Calculated properties

Q: What does DFT-r2SCAN give for the (100) surface of Co7 Ge6 Sc4 (Im-3m) (top layer a half-occupied layer of Sc4Co2, then Ge)?
A: The vacuum work function is 3.26 eV.

Q: What does DFT-r2SCAN give for the (0001) surface of Ga1 La1 N1 (R-3m) (top layer N, then La)?
A: The vacuum work function is 1.65 eV.

Task: estimate the DFT-r2SCAN result for the (100) surface of gamma-Cu3Sn (Fm-3m) (ending in half a plane of Cu over CuSn).
Answer: vacuum work function 4.47 eV

Task: estimate the DFT-r2SCAN result for the (0001) surface of Al1 La1 Si2 (P-3m1) (top layer Al, then Si).
Answer: vacuum work function 4.31 eV

Task: estimate the DFT-r2SCAN result for the (0001) surface of MoFe2 Laves phase (top layer 3 Fe, then Mo).
Answer: vacuum work function 4.47 eV

Task: estimate the DFT-r2SCAN result for the (100) surface of TbMn4Al8 (I4/mmm) (ending in TbAl4 over Al).
Answer: vacuum work function 4.20 eV

Task: estimate the DFT-r2SCAN result for the (001) surface of Mn1 S4 Sc1 Zn1 (Imma) (top layer Zn, then 2 S).
Answer: vacuum work function 5.62 eV

Task: estimate the DFT-r2SCAN result for the (001) surface of Mn4 Pr3 Sn4 (Immm) (top layer PrSn2, then Pr).
Answer: vacuum work function 4.17 eV

Task: estimate the DFT-r2SCAN result for the (11-20) surface of La3PdAl3Ge2 (P-62m) (ending in Al over 2 La).
Answer: vacuum work function 2.34 eV

Task: estimate the DFT-r2SCAN result for the (101) surface of Ta3 W1 (Immm) (top layer Ta, then Ta and Ta).
Answer: vacuum work function 3.79 eV

Task: estimate the DFT-r2SCAN result for the (10-11) surface of MoAl5 (P321) (ending in 3 Al (out of 7 Al) over 2 Al).
Answer: vacuum work function 4.06 eV

Q: What does DFT-r2SCAN give for the (11-21) surface of UPtAl (P-62m) (ending in Al over Pt)?
A: The vacuum work function is 3.90 eV.